First-principles data

With rev-vdW-DF2, we obtain for I substituting for Te (site 2 of 4) in HfTiTe4 in P-3m1 (1 in 24) an average DOS within approximately ±0.4 eV of the Fermi level of 0.488 states/eV per atom.
Calculations on Ta5Fe(110) surface in P4/mmm (4.5 Å thick) with PBEsol yield a magnetic moment per atom of 0.0 μB per atom.
With r²SCAN, we obtain for Co4Cu(101) surface in I4/m (8.9 Å thick) a magnetic moment per atom of 1.5 μB per atom.
With PBEsol, we obtain for CuAg3Zn2Ge2Se8 in C2 an average volume per atom of 24 Å³/atom.